Simulation summary

When a freestanding (101)-oriented tetragonal Hf0.5Zr0.5O2 (P42/nmc) thin film with a thickness of 6 cation layers (indexed on a 3.6 × 3.6 × 5.2 Å cell, Hf and Zr in alternate planes, 1×2 cell, bare) is calculated with r2SCAN on r2SCAN+rVV10 geometries (remark: not checked against measurements), the surface energy (mean of both faces) is 1.25 J/m2, the energy relative to the bulk monoclinic (P21/c) phase is 407.2 meV per cation, the energy of the crystal that it was cut from relative to the bulk monoclinic (P21/c) phase is 114.1 meV per cation and the magnitude of the difference between its faces' vacuum levels is 0.04 eV.